Computed values

With HSE06 with spin–orbit coupling, we obtain for holes in Bi2Ti2O7 [C2/m] a Seebeck coefficient at 900 K (doping 1e+18 per cm³) of 735 μV/K, a Seebeck coefficient at 900 K (doping 1e+19 per cm³) of 536 μV/K, a Seebeck coefficient at 900 K (doping 1e+20 per cm³) of 339 μV/K and a Seebeck coefficient at 900 K (doping 1e+21 per cm³) of 151 μV/K. Calculations on holes in SrCa3Hf4O12 [Pm, monoclinic] with HSE06 with spin–orbit coupling yield a Seebeck coefficient at 900 K (doping 1e+18 per cm³) of 844 μV/K, a Seebeck coefficient at 900 K (doping 1e+19 per cm³) of 646 μV/K, a Seebeck coefficient at 900 K (doping 1e+20 per cm³) of 449 μV/K and a Seebeck coefficient at 900 K (doping 1e+21 per cm³) of 258 μV/K.